HSE06-D3(BJ)//r2SCAN+rVV10 gives the reaction [C2F3O2]* + HfCp(NMe2)3 → NMe2* + [C2F3O2]Hf(C5H5)(NMe2)2 (HfCp(NMe2)3 = (cyclopentadienyl)tris(dimethylamido)hafnium) at a full inhibitor layer of CF3COOH (bound by CF3COOH + NH2* → C2O2F3* + NH3; 3.4 per nm²) on amorphous Si3N4 with 4.3 NH2 and 4.3 NH per nm² (1.16 nm² cell) (remark: not checked against measurements; its edge-sharing tetrahedra may be unusually reactive; one patch of a glass that a learned potential made; the slab has a lower form) a reaction energy to the adsorbed products, relative to the separated reactants of -1.40 eV and an energy of the separated products relative to the separated reactants of -0.88 eV. r2SCAN+rVV10 predicts that the reaction O-H* + MoO2Cl2 → O-MoO2Cl* + HCl at a full inhibitor layer of methanethiol (bound by MeSH + OH* → CH3S* + H2O; 4.5 per nm²), less one molecule per cell, on a-Al2O3 (7.2 OH/nm²) (slab cell with a surface area of 1.11 nm²) (remark: not checked against measurements; one patch of a glass that a learned potential made; the separated products may be too high; the slab has a lower form) has an energy of the separated products relative to the separated reactants of -0.36 eV.